Simulation summary

Bi4SeTe5 in Cm; r2SCAN meta-GGA; calculated lowest direct band-gap energy E_dir 0.464 eV
CsRbPb2I6 in P4/mmm, at 6 GPa; DFT-LDA; calculated lowest direct band-gap energy E_dir 0.486 eV
MgPb3O4 in I4mm; HSEsol; calculated lowest direct band-gap energy E_dir 3.150 eV
GeSiO4 in Cmmm, uniaxially strained by +3% along [010], zero transverse strain; optB88-vdW; calculated lowest direct band-gap energy E_dir 2.251 eV